DFT results

fluorinated (-111) facet of m-HfO2 (θ_F = 18.3 nm⁻²), surface Hf atom (bonded to 5 F and 2 O, and to O of the adsorbate; 1.2 Å below the adsorbate-free surface's top heavy atom) beside adsorbed atomic O, adsorbate coverage of 0.76 per nm² / r²SCAN on r²SCAN+rVV10 geometries (remark: the surface is metastable, as it has a lower form; a bond of the surface opens) / Bader charge of Hf (ground state): 2.77 e / Bader charge of Hf (with the core hole, counting its charge): 2.98 e